DFT results

compound & space group & functional & result \\
\hline
Ta$_6$CN$_2$ & P$\bar{3}$1m & r2SCAN & density ρ 15.47 g/cm³; energy relative to competing phases 21 meV atom⁻¹; crystal binding energy relative to isolated atoms 8.08 eV per atom; DOS at the Fermi level 0.30 per eV per atom \\
ScWN$_2$ & P$\bar{1}$ & r2SCAN+rVV10 & density ρ 10.22 g/cm³; energy relative to competing phases 42 meV atom⁻¹; crystal binding energy relative to isolated atoms 6.90 eV per atom \\
In$_2$SbP & P$\bar{4}$m2 & r2SCAN+rVV10 & density ρ 5.32 g/cm³; energy relative to competing phases 51 meV atom⁻¹; crystal binding energy relative to isolated atoms 3.13 eV per atom \\
MnGe$_2$Te$_4$ & R$\bar{3}$m & r2SCAN+rVV10 & density ρ 6.23 g/cm³; energy relative to competing phases 6 meV atom⁻¹; crystal binding energy relative to isolated atoms 3.29 eV per atom; DOS at the Fermi level 0.32 per eV per atom \\
Ni$_2$Zn$_5$ & P4/mbm & r2SCAN & density ρ 8.03 g/cm³; energy relative to competing phases 40 meV atom⁻¹; crystal binding energy relative to isolated atoms 2.53 eV per atom; DOS at the Fermi level 0.37 per eV per atom \\
MgTi2Ir3 & P-3m1 & r2SCAN & density ρ 13.03 g/cm³; energy relative to competing phases 44 meV atom⁻¹; crystal binding energy relative to isolated atoms 6.26 eV per atom; DOS at the Fermi level 0.69 per eV per atom \\
Mg$_2$ZnSb$_2$ & P3m1 & r2SCAN & density ρ 4.81 g/cm³; energy relative to competing phases 19 meV atom⁻¹; crystal binding energy relative to isolated atoms 2.34 eV per atom \\
Ba4Zr3O10 & I4/mmm & r2SCAN+rVV10 & density ρ 6.16 g/cm³; energy relative to competing phases 0 meV atom⁻¹; crystal binding energy relative to isolated atoms 6.83 eV per atom \\